Within LDA, the (001) surface of KGaH2 (Cmcm) (18.0 Å film) (remark: doubtful: it includes the strain energy of another functional's geometry) is found to have a surface energy γ of 0.73 J/m2.
A nanosheet of Ga2TeS (P6_3mc, hexagonal) (1 monolayer) was studied in HISS+SOC (remark: doubtful), where its valence band maximum below the vacuum level equals 5.15 eV.
Within r²SCAN, Co11Pb3Si2 (P4/mmm) is found to have a magnetic moment per atom of 0.95 μ_B/atom.
Within SCAN+rVV10, AgSnAsTe3 (P2_1/m, monoclinic) is found to have a heat of formation of -0.05 eV/atom.
Within r2SCAN+D3(BJ)-ATM, a neutral vacant indium site (VIn) in intermetallic AgIn2Ga9 (P4/mmm, tetragonal) (24-atom cell, chemical potentials of the pure elements) (remark: doubtful) is found to have a formation enthalpy of 0.23 eV.
A (0 1 0) slab of strontium silver germanide (Sr2Ag2Ge) (C2/c, monoclinic) (film 11.9 angstroms in thickness) was studied in PBEsol, where its work function φ equals 3.02 eV.
intermetallic PtCuZn3 (C2/c, monoclinic) was studied in PET-OMat-S (machine-learned potential) (remark: without LO-TO splitting), where its highest Γ-point phonon frequency equals 211 cm^-1.
Within rMS-RPBEl, La2IrPt3Ga4 (C222) is found to have a density of states within about 0.4 eV of the Fermi energy of 0.553 states/eV per atom.
Within r²SCAN, a (11-20) slab of platinum iron oxide (PtFeO2) (R-3m, rhombohedral) (film 5.6 angstroms in thickness) is found to have a work function φ of 4.83 eV.
Zn substituting for Al in MnAl12 (Im-3) (1 in 24) was studied in r²SCAN, where its lattice parameter a equals 7.410 Å, its ⟨d⟩ from the doped site to its 11 NNs equals 2.756 Å and its per-atom volume change ΔV/V0 equals -0.374 %.
Within r²SCAN, intermetallic MoRuNi (P2_1/m, monoclinic) is found to have a density of states within about 0.2 eV of the Fermi energy of 0.731 states/eV per atom.
A neutral Ni vacancy in NiAl12 (Im-3) (52-atom cell, Ni-rich) was studied in SevenNet-l3i5 (machine-learned potential), where its formation enthalpy equals 2.10 eV.